DFT results

Calculations on BiI$_6$KMg (P312, trigonal) with PBEsol+D3(BJ) yield an effective mass of electrons of 1.11 m0.

With DFT-LDA, we obtain for C$_{26}$H$_8$Br$_2$F$_{14}$N$_2$O$_4$ (P-1, triclinic) (at p = 2 GPa) (remark: doubtful) an effective mass of electrons of 2.21 m0.

Calculations on InS$_2$Sc (P6$_3$/mmc, hexagonal) (-1% biaxial strain parallel to (10-10)) with DFT (PBEsol) yield an effective mass of electrons of 0.39 m0.

With DFT (PBEsol), we obtain for B-tantalum pentoxide (C2/c, monoclinic) (uniaxial [100] strain of -3%) an effective mass of electrons of 1.34 m0.